Calculated properties

At the r2SCAN ΔSCF level, a tin–copper defect pair (Sn_Zn–Cu_Zn) in zincite (zinc monoxide) (charge +1, atom: Sn with 4 O at 1.95 to 2.04 Å, part of the defect) (remark: such values missed their lab check, which had only other elements) shows an initial-state part of the Sn 3d shift (relative to Sn on Zn's site at charge +2) of -0.60 eV.